DFT results

| Compound | Space group | Case | Functional | Volume [Å³/atom] |
|---|---|---|---|---|
| Cu2ZnGeS4 (copper zinc germanium sulfide) | Ama2, #40 | -2% biaxial strain in the (001) plane | PBEsol | 18 |
| PtIn2SnO6 | R3 | - | LDA | 13 |
| silver zinc indium selenide AgZn2InSe4 | Pm, #6 | - | SG4 | 25 |
| yttrium osmium boride YOs3B2 | P6/mmm, #191 | - | r²SCAN+SOC | 13 |
| nickel germanide Ni3Ge | P63/mmc, #194 | - | PBEsol | 11 |
| Zn3CdHgSeTe4 | Pm | -3% uniaxial strain along [010] | SevenNet-l3i5 (machine-learned potential) | 31 |
| intermetallic Ni7PtSn8 | P-3m1, #164 | -1.5% uniaxial strain along [1-100] | HSE06 | 17 |
| Ge3Si | C2/m, #12 | +1.5% uniaxial strain along [100] | PBEsol | 22 |